{"formula": "FeOsO4", "sg": "C2/m", "xc": "r2SCAN+U", "density [g/cm³]": 8.07, "energy above the convex hull of competing phases [meV/atom]": 20, "density of states at the Fermi level [per eV per atom]": 0.03}
{"formula": "gadolinium nickel borocarbide (GdNi2B2C)", "sg": "I4/mmm", "xc": "r2SCAN, by a search for non-collinear orders", "total magnetization from a noncollinear calculation [μB per formula unit]": 7.28}
{"formula": "CsMnO2", "sg": "I-42d", "xc": "r²SCAN", "density [g/cm³]": 4.87, "energy above the convex hull of competing phases [meV/atom]": 102, "cohesion energy [eV per atom]": 4.25, "density of states at the Fermi level [per eV per atom]": 0.33}
{"formula": "BN", "sg": "P63mc", "xc": "r2SCAN+rVV10", "density [g/cm³]": 3.51, "energy above the convex hull of competing phases [meV/atom]": 31, "cohesion energy [eV per atom]": 6.93, "observed": "BN (phase not stated): density = 2.3 g/cm³ (pyrolytic), cohesive energy = 1299 kJ/mol (heats of formation)"}